{"compound": "YMgCH", "space_group": "Pnma", "method": "r2SCAN+rVV10", "volume per atom [Å³ per atom]": 13}
{"compound": "Hf1 La1 O1", "space_group": "Pmma", "method": "DFT (r2SCAN)", "volume per atom [Å³ per atom]": 19}
{"compound": "Co3 Ga2 La1", "space_group": "P6/mmm", "method": "DFT (r2SCAN)", "volume per atom [Å³ per atom]": 16}
{"compound": "Ag3 Sc1 Te5 Zr1", "space_group": "C2/m", "method": "DFT (r2SCAN)", "volume per atom [Å³ per atom]": 29}
{"compound": "Cu2 O3 Ta1", "space_group": "P2/c", "method": "DFT (r2SCAN)", "volume per atom [Å³ per atom]": 13}
{"compound": "Ge2 Sb1 Sn1", "space_group": "P-3m1", "method": "r2SCAN+rVV10", "volume per atom [Å³ per atom]": 26}
{"compound": "B2 Ru3 Ti1", "space_group": "Cmc21", "method": "DFT (r2SCAN)", "volume per atom [Å³ per atom]": 11}
{"compound": "Hg1 I6 W1", "space_group": "P-1", "method": "r2SCAN+rVV10", "volume per atom [Å³ per atom]": 39}
{"compound": "Hf2 N1 P1 S1", "space_group": "R-3m", "method": "r2SCAN+rVV10", "volume per atom [Å³ per atom]": 18}
{"compound": "F2 Ni6 O5", "space_group": "R-3m", "method": "r2SCAN+U+rVV10", "volume per atom [Å³ per atom]": 10}
{"compound": "Co4Sn5", "space_group": "Pnma", "method": "DFT (r2SCAN)", "volume per atom [Å³ per atom]": 18}
{"compound": "S4 Y2 Zn1", "space_group": "Pnma", "method": "DFT (r2SCAN)", "volume per atom [Å³ per atom]": 24}